DFT results

According to PBE, TaNbV₂O₈ (P1̄) (ferromagnetic) has a ΔEf of -2.6 eV atom⁻¹.
According to PBE, BaCaYNbO₆ (F4̄3m) has a ΔEf of -3.0 eV atom⁻¹.
At the PBE level, 4H-SiC shows a ΔEf of -0.3 eV atom⁻¹. Measurements on it find a formation enthalpy of -66.6 kJ/mol, or -0.345 eV/atom (4H).
At the PET-MAD-S 1.6 (machine-learned potential) level, MgZn₅STe₅ (P3m1) shows a ΔEf of -0.7 eV atom⁻¹.
At the PBEsol level, Li₂BiSbO₆ (R3) shows a ΔEf of -1.5 eV atom⁻¹.
According to LDA, K₄HgP₂ (R3̄m) (remark: doubtful: it includes the strain energy of another functional's geometry) has a ΔEf of -0.4 eV atom⁻¹.
According to r2SCAN, KNaTa₂O₆ (P4/mmm) has a ΔEf of -2.9 eV atom⁻¹.
According to PBEsol, RuCoSn8 (I-4c2) has a ΔEf of -0.1 eV atom⁻¹.
At the PBEsol level, Fe₂CoPtB₂ (Cm) shows a ΔEf of -0.2 eV atom⁻¹.
According to PET-OMat-S (machine-learned potential), TaVB2 (R-3m) has a ΔEf of -0.5 eV atom⁻¹.
At the PBE level, Ga₄P₂AsSb (Cm) (remark: doubtful: it includes the strain energy of another functional's geometry) shows a ΔEf of -0.3 eV atom⁻¹.
According to PET-OMAD-S+D3(BJ) (machine-learned potential), Y₂Sc₃InN₆ (C2/m) has a ΔEf of -1.7 eV atom⁻¹.
According to PBEsol+D3(BJ), NaLiCu₂O₂ (Immm) (remark: doubtful: it includes the strain energy of another functional's geometry) has a ΔEf of -1.0 eV atom⁻¹.
At the r2SCAN level, Hf₂Nb₃N₅ (R3̄m) (remark: doubtful: it includes the strain energy of another functional's geometry) shows a ΔEf of -1.4 eV atom⁻¹.
According to PBE, HfSnSe4 (R-3m) has a ΔEf of -0.6 eV atom⁻¹.
According to PET-OMat-S (machine-learned potential), FeGe₂ (Fmmm) has a ΔEf of -0.1 eV atom⁻¹.
According to PBE, SrHgBi (P6₃/mmc) has a ΔEf of -0.5 eV atom⁻¹.
At the LDA level, GaAl₅As₆ (Pm) (remark: doubtful: it includes the strain energy of another functional's geometry) shows a ΔEf of -0.5 eV atom⁻¹.
At the PBE+D3(BJ) level, CaO₃ (Pmm2) shows a ΔEf of -1.0 eV atom⁻¹.
At the PBE level, RbAgCl₂ (P3̄m1) shows a ΔEf of -1.1 eV atom⁻¹.
According to PBE+D3(BJ), MgCdZn2Se4 (Cm) has a ΔEf of -0.7 eV atom⁻¹.
According to PBEsol+D3, In3GaSe3S (P3m1) (remark: doubtful: it includes the strain energy of another functional's geometry) has a ΔEf of -0.5 eV atom⁻¹.
According to r2SCAN+rVV10, ZrTi₃Ge₄Si₄ (C2) (remark: doubtful: it includes the strain energy of another functional's geometry) has a ΔEf of -0.5 eV atom⁻¹.
According to PBE, WC-type NbN has a ΔEf of -1.1 eV atom⁻¹. When NbN (phase not stated) is measured, the formation enthalpy is -59 kcal/mol (298 K).